Calculations on BaCa5Ag2 (Immm) with r2SCAN yield a mean Bader charge (Ba) of 1.11 e and a mean Bader charge (Ag) of -2.55 e.

Calculations on La8Zn2In (C2/m) with r2SCAN yield a resistivity times mean free path along worst axis of 28.7 ×10⁻¹⁶ Ω m².

With r²SCAN+rVV10, we obtain for CsRbCa2Bi2 (P4mm) an electron density of states mass of 0.19 m_e, an effective density of conduction states at 300 K of 2.1e+18 per cm³, a distance to the next conduction band of 0.70 eV, a hole mass of 3.1 m_e, a hole density of states mass of 9.0 m_e and an effective density of valence states at 300 K of 6.8e+20 per cm³.

Calculations on Ag2Hg2I3 (C2/m) with r²SCAN+rVV10 yield a mean Bader basin volume (Ag) of 21.7 Å³, a mean Bader basin volume (Hg) of 34.6 Å³ and a mean Bader basin volume (I) of 43.9 Å³.

With r2SCAN, we obtain for KNaCdO2 (C2/m) a nearest neighbours (Cd–O) of 2.07 Å, a nearest neighbours (Na–O) of 2.26 Å and a nearest neighbours (K–O) of 2.70 Å.

With r2SCAN, we obtain for Sr2Au7Ga12 (P-3) a mean Bader charge (Sr) of 1.44 e, a mean Bader charge (Au) of -1.13 e and a mean Bader charge (Ga) of 0.42 e.

With r²SCAN+rVV10, we obtain for LaAuSnTe3 (P21/m) a distance to the next valence band of 0.29 eV.

With r2SCAN, we obtain for MnPdRuO6 (C2/c) a mean spins with what they induce (Mn) of 3.72 μB and a mean spins with what they induce (Ru) of 2.72 μB.

With r2SCAN, we obtain for Ca3Rh2Ga9 (Immm) a reflectance (450 nm) of 52 %, a reflectance (550 nm) of 56 %, a reflectance (633 nm) of 57 % and a reflectance (650 nm) of 57 %.

With r2SCAN, we obtain for Sc2MgZn2 (P4/mbm) an electrons per atom (filled shells, Sc 3d) of 2.2, a band centre from the Fermi level (filled shells, Sc 3d) of -1.32 eV, an electrons per atom (filled shells, Zn 3d) of 9.9 and a band centre from the Fermi level (filled shells, Zn 3d) of -7.35 eV.

With r2SCAN, we obtain for Ca2La2Rh3 (R-3m) a mean Bader charge (Ca) of 1.26 e, a mean Bader charge (La) of 1.22 e and a mean Bader charge (Rh) of -1.65 e.

Calculations on Ca2Pd2Si (Fdd2) with r2SCAN yield an energy of formation of -0.83 eV/atom.

Calculations on Mg4RhPtSi2 (P-6m2) with r2SCAN yield an interband ε2 (0.5 eV) of 5.4, an interband ε2 (0.75 eV) of 22, an interband ε2 (1 eV) of 15, an interband ε2 (1.25 eV) of 14, an interband ε2 (1.5 eV) of 10 and an interband ε2 (2 eV) of 15.

Calculations on Cs3Ge9(NH3)2 (P21/c) with r2SCAN yield a mean Bader basin volume (Cs) of 42.3 Å³, a mean Bader basin volume (Ge) of 31.8 Å³, a mean Bader basin volume (N) of 20.9 Å³ and a mean Bader basin volume (H) of 4.5 Å³.

Calculations on V4CuAuC2 (P-6m2) with r2SCAN yield a states at the Fermi level of 0.71 per eV per atom.

Calculations on RbTl2TiI6 (P1) with r²SCAN+U+rVV10 yield an energy of formation of -0.95 eV/atom.